According to GGA-PBEsol, the neutral V_Nb defect in Sr3Nb4O12 (Im-3, cubic) (38-atom cell, from the pure elements) has a ΔEf of 7.36 eV. At the PET-OMat-S (machine-learned potential) level, the neutral Hf_i defect in Hf3Fe2In (P4/mmm, tetragonal) (24-atom cell, from the pure elements) shows a ΔEf of 6.22 eV. At the r2SCAN+rVV10+SOC level, the neutral Ag_Au defect in AuAg2Sn (P4/mmm, tetragonal) (32-atom cell, from the pure elements) (remark: doubtful: it includes the strain energy of another functional's geometry) shows a ΔEf of 0.18 eV. At the r²SCAN level, a neutral Ca interstitial in CaMn2NAs (Cmcm) (30-atom cell, from the pure elements) shows a ΔEf of 4.82 eV. According to r²SCAN, a neutral Ru vacancy (next to 4 Al, 2 Nb and 2 Ti) in TiNb2Ru6Al3 (I4/mmm) (24-atom cell, from the pure elements) has a ΔEf of 2.44 eV. At the r2SCAN+D3(BJ)-ATM level, the neutral V_Cu defect (site 2 of 3) in Cu3Zn (C2/m, monoclinic) (32-atom cell, Zn-rich) shows a ΔEf of 0.93 eV. According to HSE, the neutral V_N defect (site 1 of 4) in InB3N4 (P3m1, trigonal) (32-atom cell, from the pure elements) (remark: doubtful: it includes the strain energy of another functional's geometry) has a ΔEf of -1.89 eV. At the GGA-PBEsol level, a neutral Sn-on-Zn antisite in Ca2ZnSn (P4/mmm) (32-atom cell, from the pure elements) shows a ΔEf of -0.61 eV. At the optB86b-vdW level, the neutral Cu_i defect in Y4Sc3InN8 (R3m, rhombohedral) (48-atom cell, from the pure elements) (remark: doubtful: it includes the strain energy of another functional's geometry) shows a ΔEf of 3.82 eV. At the r2SCAN+SOC level, the neutral Se_i defect in Hg2Zn3Se5 (Cm, monoclinic) (30-atom cell, from the pure elements) (remark: doubtful: it includes the strain energy of another functional's geometry) shows a ΔEf of 1.67 eV. According to r2SCAN+rVV10, the neutral V_Ge defect (site 2 of 3) in Ge5Si7 (P2, monoclinic) (48-atom cell, Ge-rich) (remark: doubtful: it includes the strain energy of another functional's geometry) has a ΔEf of 3.65 eV. At the r²SCAN level, the neutral Vac_Ti defect (site 3 of 3) in Ti3V2CN4 (I4mm, tetragonal) (50-atom cell, from the pure elements) shows a ΔEf of 3.90 eV. According to r²SCAN, a neutral Sc vacancy in MgScZn3 (P21/m) (40-atom cell, from the pure elements) has a ΔEf of 2.57 eV. At the PET-OMAD-S (machine-learned potential) level, the neutral V_Pd defect (next to 2 Ge and 10 Pd) in Pd8Ge (I4/mmm, tetragonal) (27-atom cell, Pd-rich) shows a ΔEf of 0.97 eV. According to LDA, the neutral V_Sb defect in LaCu2Sb2S2O4 (I4/mmm, tetragonal) (44-atom cell, from the pure elements) (remark: doubtful: it includes the strain energy of another functional's geometry) has a ΔEf of 2.88 eV. At the GGA-PBEsol level, the neutral O_i defect in Hf4GaSnN2 (P-6m2, hexagonal) (32-atom cell, from the pure elements) shows a ΔEf of -2.99 eV.